DFT results

Formula & Space group & Theory & Remark & Result \\
\hline
ScPd$_2$ZnGa$_2$ & P$\bar{3}$m1 & r2SCAN & - & 450 nm reflectance 43 %; 550 nm reflectance 53 %; 633 nm reflectance 68 %; 650 nm reflectance 68 % \\
Mg$_2$Ag$_3$In & Cmmm & r2SCAN & - & interband ε$_2$ at 3 eV 8.0; interband ε$_2$ at 5 eV 1.8 \\
TlLaSnCl$_6$ & P$\bar{3}$1c & r2SCAN+rVV10 & - & calculated electronic band gap 3.54 eV \\
PrSmBr$_5$ & P2$_1$/m & r2SCAN+rVV10 & 4f levels left out & calculated min. direct gap 0.71 eV \\
HgIn$_4$Te$_3$ & Pmn2$_1$ & r2SCAN+rVV10 & - & DOS at E$_F$ with SOC 0.00 per eV per atom \\
Sc$_2$IrPdAl$_4$ & Amm2 & r2SCAN & - & real dielectric function ε$_1$(633 nm) -2.5; absorptive part ε$_2$ of the complex permittivity for 633 nm light 17 \\
BaYb$_6$Si$_7$O$_{24}$ & P2$_1$/m & r2SCAN & - & 300 K effective density of valence-band states N$_V$ 7.5e+20 per cm³; energy separation to the next valence band of the same spin 0.00 eV; magnitude of the VBM offset between spin channels 0.08 eV \\
Sr$_2$AuSn$_6$ & Amm2 & r2SCAN & - & cell volume per atom 29.3 A^3/atom \\
AgCr(SO$_4$)$_2$ & C2/m & r2SCAN+U & - & shear modulus 27.9 GPa; Young's modulus of elasticity 71.3 GPa; Poisson ratio 0.28; density 3.91 g/cm^3; bulk modulus 37.1 GPa; A$_U$ 3.1 \\
ZrPdAu2 & Pmmn & r2SCAN & - & zz component of the Zr electric-field-gradient tensor in its principal axis system 3.02 ×10²¹ V/m²; EFG asymmetry parameter η at the Zr site 0.85; Zr quadrupolar coupling constant C$_Q$ (absolute value) 12.8 MHz; highest ν$_{NQR}$(Zr) 3.48 MHz; zz component of the Pd electric-field-gradient tensor in its principal axis system 7.50 ×10²¹ V/m²; EFG asymmetry parameter η at the Pd site 0.88 \\
ScNi2Cu & I4/mmm & r2SCAN & - & zz component of the Sc electric-field-gradient tensor in its principal axis system -0.69 ×10²¹ V/m²; EFG asymmetry parameter η at the Sc site 0.00; Sc quadrupolar coupling constant C$_Q$ (absolute value) 3.65 MHz; highest ν$_{NQR}$(Sc) 0.781 MHz; zz component of the Ni electric-field-gradient tensor in its principal axis system 4.22 ×10²¹ V/m²; EFG asymmetry parameter η at the Ni site 0.00 \\
MgSbS$_2$I & C2/m & r2SCAN+rVV10 & - & first-neighbor distance r(Sb–S) 2.46 Å; first-neighbor distance r(Mg–S) 2.58 Å; first-neighbor distance r(Mg–I) 2.80 Å \\
LaCu$_2$Sb$_2$O$_4$Te$_2$ & I4/mmm & r2SCAN+rVV10 & - & bulk elastic modulus 63 GPa \\
HfNi$_2$Pd & P4/mmm & r2SCAN & - & elastic stiffness constant C$_{11}$ 304 GPa; elastic stiffness constant C$_{12}$ 144 GPa; elastic stiffness constant C$_{13}$ 151 GPa; elastic stiffness constant C$_{33}$ 275 GPa; elastic stiffness constant C$_{44}$ 115 GPa; elastic stiffness constant C$_{66}$ 80.5 GPa \\
Y$_4$P$_3$Te & P6$_3$/mmc & r2SCAN & - & free-carrier plasma energy without interband screening 2.76 eV; lowest bare plasma energy over all polarisations 0.49 eV; position of the lowest plasmon resonance 16.31 eV; interband transition threshold 0.53 eV; solar-weighted absorptance of an optically thick sample 63 %; T$_{vis}$ of a 10 nm film 50 % \\
Cu$_2$SiTe$_4$ & I$\bar{4}$2m & r2SCAN+rVV10 & - & worst-axis resistivity scaling figure of merit ρ$_0$ × λ 24.0 ×10⁻¹⁶ Ω m² \\